DFT results

| Compound | Symmetry | System | Method | Remark | E_surf [J/m2] | measured |
|---|---|---|---|---|---|---|
| tetragonal TiNiAg | I4mm | (110) facet, t_film = 6.7 Å | DFT (LDA) | doubtful: it includes the strain energy of another functional's geometry | 2.09 | - |
| tetragonal BaRuIrAs₂ | I-4m2 | (100) facet, t_film = 6.1 Å | HISS | doubtful: it includes the strain energy of another functional's geometry | 1.36 | - |
| 4H-Ag | P63/mmc | (10-11) surface, 6.6 Å film | r2SCAN+D3(BJ) | - | 1.36 | Ag (Fm-3m): mean surface energy 1.12 J/m² (solid at melting point) |
| orthorhombic barium sulfate (BaSO₄) | Pnma | (001) facet, t_film = 7.1 Å | DFT-PBEsol | - | 0.34 | - |
| tetragonal IrPt₄Pd₃ | I4/mmm | (100) facet, t_film = 9.7 Å | DFT-PBEsol | - | 2.29 | - |
| rhombohedral BZO (BaZrO₃) | R-3c | (11-20) facet, t_film = 5.9 Å | PET-OMAD-S (machine-learned potential) | - | 1.05 | - |
| tetragonal HfAgGe₂ | P4/nmm | (101) facet, t_film = 3.6 Å | DFT-HSE06 | doubtful: it includes the strain energy of another functional's geometry | 1.43 | - |
| monoclinic SrAg₂Te₂ | C2/c | (001) facet, t_film = 10.1 Å | DFT-r2SCAN | - | 0.21 | - |
| hexagonal Zr₆Al₂P | P-62m | (10-10) facet, t_film = 13.0 Å | DFT-PBEsol | - | 1.96 | - |
| hexagonal Pt₂SnBi | P-6m2 | (11-20) facet, t_film = 10.6 Å | r2SCAN+SOC | - | 0.82 | - |
| orthorhombic Zr₃CoGe₂ | Pnma | (100) facet, t_film = 10.6 Å | DFT (LDA) | doubtful: it includes the strain energy of another functional's geometry | 1.89 | - |
| SrPd2P4 | I4/mmm | (100) surface, 6.9 Å film | HISS | doubtful: it includes the strain energy of another functional's geometry | 0.52 | - |